Calculated properties

Formula; System; Theory; Remark; Initial-state In 1s core-level shift (CLS) from the mean In binding energy in the defect-free film [eV]; Initial-state In 1s core-level binding energy shift relative to the same atom in the defect-free structure [eV]
amorphous InGaZnO4 of low density (5.53 g/cm³); "In atom (bonded to 5 O; 2.80 Å from the defect) at interstitial H (charge -1; as a hydroxyl; nearest metals Zn at 2.6 Å, In at 2.8 Å, Ga at 2.9 Å, Ga at 2.9 Å and In at 3.1 Å)"; r²SCAN; "not checked against measurements; a learned potential made the glass; it may ionize in a larger cell; metals trap two of the electrons, and in HSE06 such forms are almost never as stable as charge +1; without the cell's charged background, about 0.2 eV higher per unit of positive charge; with the core hole its sign may differ"; 0.00; -0.05